## HfTaSnSe6 (P3m1)
DFT-LDA results
average DOS within approximately ±0.2 eV of the Fermi level: 0.289 states/eV per atom

## NbRh2Zn (I4/mmm), +5.4% shear strain between [001] and [110]
r2SCAN-L results
average DOS within approximately ±0.2 eV of the Fermi level: 0.400 states/eV per atom
mean Fermi speed: 5.295 10⁵ m/s
elastic strain energy: 13.67 meV atom⁻¹
shear stress: 5.451 GPa

## CuZn (Pmmn)
vdW-DF-cx results
average DOS within approximately ±0.2 eV of the Fermi level: 0.264 states/eV per atom

## GeSi7C2 (Imm2), at 6 GPa
DFT-LDA results
average DOS within approximately ±0.2 eV of the Fermi level: 0.224 states/eV per atom

## WC2 (R-3m), at the lattice parameters of WB2
DFT-LDA results
average DOS within approximately ±0.2 eV of the Fermi level: 0.310 states/eV per atom
mean Fermi speed: 7.920 10⁵ m/s

## Ag2Al (Cmmm), +1% [010] uniaxial strain, lateral dimensions fixed
r²SCAN results
average DOS within approximately ±0.2 eV of the Fermi level: 0.247 states/eV per atom
elastic strain energy: 0.890 meV atom⁻¹
uniaxial normal stress (compression negative): 1.587 GPa

## MgTaCu4 (F-43m), +1.5% biaxial strain in the (001) plane
GGA-PBEsol results
average DOS within approximately ±0.2 eV of the Fermi level: 0.714 states/eV per atom
elastic strain energy: 3.776 meV atom⁻¹
average in-plane stress (tensile positive): 3.030 GPa

## Nb3Mo3PbGe (R3), ε_[0001] = +2%, uniaxial
r²SCAN results
average DOS within approximately ±0.2 eV of the Fermi level: 0.422 states/eV per atom
elastic strain energy: 4.411 meV atom⁻¹
uniaxial normal stress (compression negative): 4.125 GPa

## Hf4MgC2As (P-6m2), +1.6% [0001] uniaxial strain, lateral dimensions fixed
DFT-LDA results
average DOS within approximately ±0.2 eV of the Fermi level: 0.619 states/eV per atom

## Sr2PtNiO6 (R-3), -1.5% equibiaxial strain in (11-20)
OFR2 results
average DOS within approximately ±0.2 eV of the Fermi level: 0.450 states/eV per atom

## TaMnNi2 (I4/mmm), on the lattice of TaMnPt2
GGA-PBEsol results
average DOS within approximately ±0.2 eV of the Fermi level: 0.853 states/eV per atom
mean Fermi speed: 3.291 10⁵ m/s
spin polarisation in the vicinity of the Fermi level: -52.96 %
largest on-site spin moment: 2.797 Bohr magnetons
magneto-crystalline anisotropy energy per atom (positive values indicate an easy axis): -0.954 meV atom⁻¹
MCA energy density (+ easy axis, − easy plane): -10.40 MJ/m³

## UBiTe (P4/nmm), +3% equibiaxial strain in (001)
r²SCAN results
average DOS within approximately ±0.2 eV of the Fermi level: 0.924 states/eV per atom
spin polarisation in the vicinity of the Fermi level: 78.76 %
largest on-site spin moment: 2.720 Bohr magnetons
elastic strain energy: 23.32 meV atom⁻¹
average in-plane stress (tensile positive): 3.726 GPa